Calculated properties

1. a-SiO2 with 4.1 surface OH sites per nm², gain peak (mostly the antisymmetric C-H stretch of CH3 bonded to C) in the infrared difference spectrum (after less before, reacting groups only, field normal to the surface, 20 cm-1 line width) of the step O-H* + SiMe3(NEt2) → O-SiMe2(NEt2)* + CH4, cell area 1.5 nm²: r2SCAN+rVV10 (remark: such values missed their lab check in r2SCAN+rVV10; one small patch, and a learned potential made the glass; the product may have lower forms) band position (harmonic approximation) 3097 1/cm